Simulation summary

rev-vdW-DF2 run on monoclinic CsKCd2AsP (C2/m) (remark: doubtful: it includes the strain energy of another functional's geometry) finished: energy of mixing from CsKCd2P2 and CsKCd2As2 in the P-3m1 structure = 1.808 meV/atom